DFT results

Crystal & System & Method & Remark & Result \\
\hline
Ge-doped InP (F-43m, 6.25% of P sites substituted, 1.2×10²¹ cm⁻³) & periodically arranged neutral impurities, cell dimensions from r2SCAN+rVV10 for the undoped crystal, no spin-orbit interaction & r2SCAN & the same calculation in HSE06 missed its lab check & increase in the optical gap ΔEg,opt (undoped host, rigid bands, equal hole density) 0.519 eV; plasma effective mass of holes (undoped host, rigid bands, same carrier density) 0.540 mₑ; unscreened ħω_p (undoped host, rigid bands, same hole concentration) 1.77 eV \\
β-Ga2O3 (space group C2/m) doped with 3.2×10²¹ cm⁻³ Cl (5.56% substitution on the O sublattice) & periodic array of neutral dopants, site beside 3 Ga (1 of them tetrahedral), at the undoped r2SCAN lattice, no spin-orbit coupling & r2SCAN & the same calculation in HSE06 missed its lab check & optical band gap widening of the undoped host with the same number of electrons in the rigid-band model 1.910 eV; optical effective mass of the undoped host in the rigid-band approximation at the same electron concentration 0.593 mₑ; unscreened Drude plasma frequency of the pure host with equivalent rigid-band electron doping 2.72 eV \\
Ge (Fd-3m) with Te on 1.56% of the Ge sites (6.8×10²⁰ cm⁻³) & periodic array of neutral dopants, at the undoped r2SCAN lattice, no spin-orbit coupling, conduction band edge taken at L & TASK on r²SCAN geometries & the same calculation in HSE06 missed its lab check & optical band gap widening of the undoped host with the same number of electrons in the rigid-band model 0.694 eV; optical effective mass of the undoped host in the rigid-band approximation at the same electron concentration 0.194 mₑ; unscreened Drude plasma frequency of the pure host with equivalent rigid-band electron doping 3.11 eV \\
heavily doped β-Ga2O3 (C2/m) in which Zr occupies 2.5% of the Ga positions (N_Zr = 9.5×10²⁰ cm⁻³) & neutral dopant in a periodic supercell, site coordinated by 6 O, undoped r2SCAN lattice parameters, without SOC & TASK on r²SCAN geometries & the same calculation in HSE06 missed its lab check & optical band gap widening of the undoped host with the same number of electrons in the rigid-band model 0.982 eV; optical effective mass of the undoped host in the rigid-band approximation at the same electron concentration 0.438 mₑ; unscreened Drude plasma frequency of the pure host with equivalent rigid-band electron doping 1.73 eV \\
Ge (Fd-3m) with As on 1.85% of the Ge sites (8.1×10²⁰ cm⁻³) & periodic array of neutral dopants, at the undoped r2SCAN lattice, no spin-orbit coupling, conduction band edge taken at L & HSE06 on r²SCAN geometries & this method missed its lab check; the sampled k-points may miss some valleys & absorption-edge blueshift for the pristine host with as many added electrons and a uniform compensating background 0.474 eV; optical effective mass of the undoped host with the same number of electrons added in a jellium background 0.175 mₑ; bare plasma energy of the jellium-doped host at the same electron density 2.53 eV \\
Sn-doped GaAs (F-43m, 6.9×10²⁰ cm⁻³, 3.12% of Ga sites substituted) & without spin-orbit coupling, periodic arrangement of neutral dopant atoms, undoped bulk r2SCAN cell dimensions & HSE06 on r²SCAN geometries & this method missed its lab check & optical band gap widening of the undoped host with the same number of electrons in the rigid-band model 0.795 eV; optical effective mass of the undoped host in the rigid-band approximation at the same electron concentration 0.196 mₑ; unscreened Drude plasma frequency of the pure host with equivalent rigid-band electron doping 2.20 eV \\
Ge-substituted GaN (P63mc, Ga-site dopant fraction 2.08%, dopant density 9.2×10²⁰ cm⁻³) & without spin-orbit coupling, periodic arrangement of neutral dopant atoms, undoped bulk r2SCAN cell dimensions & TASK on r²SCAN geometries & the same calculation in HSE06 missed its lab check & optical band gap widening of the undoped host with the same number of electrons in the rigid-band model 1.313 eV; optical effective mass of the undoped host in the rigid-band approximation at the same electron concentration 0.406 mₑ; unscreened Drude plasma frequency of the pure host with equivalent rigid-band electron doping 1.76 eV \\
heavily doped β-Ga2O3 (C2/m) in which Ge occupies 1.67% of the Ga positions (N_Ge = 6.3×10²⁰ cm⁻³) & neutral dopant in a periodic supercell, site coordinated by 4 O, undoped r2SCAN lattice parameters, Cs site symmetry, without SOC & TASK on r²SCAN geometries & the same calculation in HSE06 missed its lab check; another form is close in energy, and other methods may prefer it & optical band gap widening of the undoped host with the same number of electrons in the rigid-band model 0.781 eV; optical effective mass of the undoped host in the rigid-band approximation at the same electron concentration 0.406 mₑ; unscreened Drude plasma frequency of the pure host with equivalent rigid-band electron doping 1.47 eV \\
GaN (hexagonal, P63mc) with 6.25% Be occupancy on the Ga site (2.7×10²¹ cm⁻³) & without spin-orbit coupling, periodic arrangement of neutral dopant atoms, undoped bulk r2SCAN cell dimensions & HSE06 on r²SCAN geometries & this method missed its lab check & increase in the optical gap ΔEg,opt (undoped host, rigid bands, equal hole density) 0.499 eV; plasma effective mass of holes (undoped host, rigid bands, same carrier density) 1.36 mₑ; unscreened ħω_p (undoped host, rigid bands, same hole concentration) 1.67 eV \\
diamond-structure Ge (Fd-3m) in which As replaces 1.56% of the atoms (N_As = 6.8×10²⁰ cm⁻³) & neutral dopants in a periodic supercell, undoped r2SCAN lattice parameters, without SOC, CBM taken at L & HSE06 on r²SCAN geometries & this method missed its lab check; the sampled k-points may miss some valleys & absorption-edge blueshift for the pristine host with as many added electrons and a uniform compensating background 0.438 eV; optical effective mass of the undoped host with the same number of electrons added in a jellium background 0.166 mₑ; bare plasma energy of the jellium-doped host at the same electron density 2.38 eV \\
Ge (Fd-3m) with Al on 1.56% of the Ge sites (6.8×10²⁰ cm⁻³) & periodic array of neutral dopants, at the undoped r2SCAN lattice, no spin-orbit coupling, conduction band edge taken at L & TASK on r²SCAN geometries & the same calculation in HSE06 missed its lab check & increase in the optical gap ΔEg,opt (undoped host, rigid bands, equal hole density) 0.671 eV; plasma effective mass of holes (undoped host, rigid bands, same carrier density) 0.267 mₑ; unscreened ħω_p (undoped host, rigid bands, same hole concentration) 1.88 eV \\
S-substituted GaN (P63mc, N-site dopant fraction 1.39%, dopant density 6.1×10²⁰ cm⁻³) & without spin-orbit coupling, periodic arrangement of neutral dopant atoms, undoped bulk r2SCAN cell dimensions & r2SCAN & the same calculation in HSE06 missed its lab check & optical band gap widening of the undoped host with the same number of electrons in the rigid-band model 1.088 eV; optical effective mass of the undoped host in the rigid-band approximation at the same electron concentration 0.370 mₑ; unscreened Drude plasma frequency of the pure host with equivalent rigid-band electron doping 1.51 eV \\
In2O3 (cubic, Ia-3) with 6.25% Ge occupancy of the In sublattice (1.9×10²¹ cm⁻³) & neutral dopant in a periodic supercell, site coordinated by 6 O, undoped r2SCAN lattice parameters, site symmetry -3, without SOC & LAK on r²SCAN geometries & the same calculation in HSE06 missed its lab check; another form is close in energy, and other methods may prefer it & optical band gap widening of the undoped host with the same number of electrons in the rigid-band model 1.680 eV; optical effective mass of the undoped host in the rigid-band approximation at the same electron concentration 0.463 mₑ; unscreened Drude plasma frequency of the pure host with equivalent rigid-band electron doping 2.39 eV \\
Ge (Fd-3m) with Te on 3.12% of the Ge sites (1.4×10²¹ cm⁻³) & periodic array of neutral dopants, at the undoped r2SCAN lattice, no spin-orbit coupling, conduction band edge taken at L & LAK on r²SCAN geometries & the same calculation in HSE06 missed its lab check; the sampled k-points may miss some valleys & absorption-edge blueshift for the pristine host with as many added electrons and a uniform compensating background 0.605 eV; optical effective mass of the undoped host with the same number of electrons added in a jellium background 0.258 mₑ; bare plasma energy of the jellium-doped host at the same electron density 3.82 eV \\
SnO2:W (P42/mnm, 6.25% of the Sn sublattice, [W] = 1.7×10²¹ cm⁻³) & without spin-orbit coupling, periodic arrangement of neutral dopant atoms, undoped bulk r2SCAN cell dimensions & LAK on r²SCAN geometries & the same calculation in HSE06 missed its lab check; dopant states pin the Fermi level, so the carrier count is an estimate & optical band gap widening of the undoped host with the same number of electrons in the rigid-band model 1.002 eV; optical effective mass of the undoped host in the rigid-band approximation at the same electron concentration 0.352 mₑ; unscreened Drude plasma frequency of the pure host with equivalent rigid-band electron doping 1.52 eV \\
ZnO (P63mc) with Mo on 2.78% of the Zn sites (1.2×10²¹ cm⁻³) & periodic array of neutral dopants, at the undoped r2SCAN lattice, site symmetry 3m, no spin-orbit coupling & LAK on r²SCAN geometries & the same calculation in HSE06 missed its lab check & optical band gap widening of the undoped host with the same number of electrons in the rigid-band model 1.856 eV; optical effective mass of the undoped host in the rigid-band approximation at the same electron concentration 0.561 mₑ; unscreened Drude plasma frequency of the pure host with equivalent rigid-band electron doping 2.40 eV \\